{"formula": "Si–O bond cleavage in SiF3-OSi(OH)3 (SiO2 cluster model) by acetic acid in aqueous solution", "case": "3 additional explicit water molecules, 1 M etchant, associative mechanism", "xc": "PBE0-D3(BJ)/SMD//B3LYP-D4", "remark": "this method missed its lab check", "G(reactant complex) − G(separated reactants) at 25 °C [kJ mol⁻¹]": 11.1, "ΔG‡(TS1) vs. separated reactants (Si–O formation, 25 °C) [kJ mol⁻¹]": 21.5, "free energy of intermediate 1 (adduct) at 25 °C with respect to the separated reactants [kJ mol⁻¹]": 17.1, "free energy of the second transition state (formation of the Si–O bond) relative to the isolated reactants at 25 °C [kJ mol⁻¹]": 47.0, "Gibbs free energy change from the separated reactants to the second intermediate, an adduct, at 25 °C [kJ mol⁻¹]": 25.6, "Gibbs free energy of TS3 (Si-O bond cleavage and H transfer) relative to the separated reactants at 25 °C [kJ mol⁻¹]": 53.8}